First-principles data

| Compound | Space group | Functional | net magnetic moment μ [μ_B/atom] |
|---|---|---|---|
| monoclinic SbAsO4 | P21/m, no. 11 | rev-vdW-DF2 | 0.00 |
| trigonal KSnGeH | P3m1, no. 156 | DFT (r2SCAN) | 0.00 |
| cubic Ca2ScSbO6 | Fm-3m, no. 225 | r2SCAN+rVV10 | 0.00 |
| CuZn(CN)3 | Ima2 | DFT (r2SCAN) | 0.00 |
| hexagonal LiSr2Sn3 | P6/mmm, no. 191 | r2SCAN+rVV10 | 0.00 |
| NiRhH2 | P4/nmm | DFT (r2SCAN) | 0.14 |
| orthorhombic LaPS | Pnma, no. 62 | hybrid DFT (HSE06) | 0.00 |
| ThCoIn5 | P4/mmm | DFT (PBE) | 0.00 |
| monoclinic KLiBeO2 | C2/c, no. 15 | DFT (r2SCAN) | 0.00 |
| monoclinic Ca3Ga2P4 | C2/c, no. 15 | DFT (r2SCAN) | 0.00 |
| orthorhombic MgOsB4 | Pbam, no. 55 | DFT (r2SCAN) | 0.00 |
| hexagonal Lu3Pd3Bi2As | P-62m, no. 189 | DFT (r2SCAN) | 0.00 |
| monoclinic NaSi2P3 | Cc, no. 9 | r2SCAN+rVV10 | 0.00 |
| triclinic Li4MoO5 | P-1, no. 2 | r2SCAN+rVV10 | 0.00 |
| rhombohedral Cs2Rb3AgSb2 | R3m, no. 160 | r2SCAN+rVV10 | 0.00 |
| monoclinic ZnAu2O4 | P21/c, no. 14 | DFT (r2SCAN) | 0.00 |
| O3-NaScO2 | - | rev-vdW-DF2 | 0.00 |
| rhombohedral PbMgS2 | R-3m, no. 166 | DFT (r2SCAN) | 0.00 |
| trigonal ordered InAs0.5P0.5 | P3m1, no. 156 | HSE06+D3 | 0.00 |
| trigonal CuScS2 | P3m1, no. 156 | DFT (r2SCAN) | 0.00 |
| monoclinic TaNiPt2 | P21, no. 4 | DFT (r2SCAN) | 0.00 |
| NaGeBr3 | R3c | DFT (PBEsol) | 0.00 |
| tetragonal Li2CdO2 | P-4m2, no. 115 | r2SCAN+D4 | 0.00 |
| tetragonal Li2MgSn2 | I4/mmm, no. 139 | DFT (r2SCAN) | 0.00 |